Q: What does r²SCAN give for Fe substituting for Ru in Ba3CaRu2O9 [P-3m1] (25% Fe)?
A: The unit-cell parameter a is 5.779 Å, the unit-cell parameter c is 7.133 Å, the ⟨d_NN⟩ (dopant site, 6-fold coordination) is 1.896 Å and the relative change in volume per atom is -0.110 %.

Task: estimate the r²SCAN result for Sb substituting for Zn (site 1 of 4) in Hg2Zn4SeTe5 [P3m1] (1 in 12).
Answer: unit-cell parameter a 4.414 Å, unit-cell parameter c 21.80 Å, ⟨d_NN⟩ (dopant site, 4-fold coordination) 3.014 Å and relative change in volume per atom 2.881 %

Q: What does HSE06 give for LiLaC2O6 [C2/c]?
A: The unit-cell parameter a is 10.17 Å, the b-axis lattice constant is 7.873 Å and the unit-cell parameter c is 6.922 Å.

Task: estimate the r²SCAN result for the point defect Ga(Sn) in Sn6SiO8 [I-4m2, No. 119] (1-in-12 replacement).
Answer: unit-cell parameter a 7.328 Å, unit-cell parameter c 10.14 Å, ⟨d_NN⟩ (dopant site, 2-fold coordination) 1.876 Å and relative change in volume per atom -2.000 %

Q: What does HSE06 give for CsNaPH [P3m1, No. 156]?
A: The unit-cell parameter a is 5.105 Å, the unit-cell parameter c is 4.908 Å, the theoretical density is 2.817 g/cm^3, the average nearest-neighbor distance is 2.240 Å and the closest atom–atom distance is 1.441 Å.

Q: What does HSE06 give for ordered In0.25Al0.75Sb [I-42m, No. 121]?
A: The unit-cell parameter a is 6.260 Å and the unit-cell parameter c is 12.51 Å.

Q: What does PBEsol give for the point defect Cl(O) (site 1 of 6) in 9M-barium iridate (1-in-18 replacement)?
A: The unit-cell parameter a is 9.865 Å, the b-axis lattice constant is 5.778 Å, the unit-cell parameter c is 15.52 Å, the ⟨d_NN⟩ (dopant site, 2-fold coordination) is 2.426 Å and the relative change in volume per atom is 3.260 %.

Q: What does r²SCAN+rVV10 give for the point defect Na(Si) in 1T-silicon ditelluride [P-3m1, No. 164] (1-in-9 replacement)?
A: The unit-cell parameter a is 3.793 Å, the unit-cell parameter c is 6.937 Å, the ⟨d_NN⟩ (dopant site, 6-fold coordination) is 2.982 Å and the relative change in volume per atom is 2.620 %.